MnTeF (P3m1), on the lattice of MnSeF by r²SCAN+rVV10 -> mean NN distance 2.326 angstrom, avg. NN distance at the Te site (3 neighbors) 2.755 angstrom
In3AlNP3 (Cm), +3.6% shear strain between [001] and [010] by DFT-r2SCAN -> mean NN distance 2.290 angstrom, shortest Al–neighbor distance in the first coordination shell 2.058 angstrom, longest Al–X distance (X = first-shell neighbor) 2.464 angstrom
Li3SbSe4 (I-42m), fixed Li3SbS4 cell by DFT-r2SCAN -> mean NN distance 2.402 angstrom, avg. NN distance at the Se site (4 neighbors) 2.420 angstrom
SnPt4Zr (F-43m), fixed ZrNi4Sn cell by DFT-r2SCAN -> mean NN distance 2.565 angstrom, avg. NN distance at the Pt site (6 neighbors) 2.428 angstrom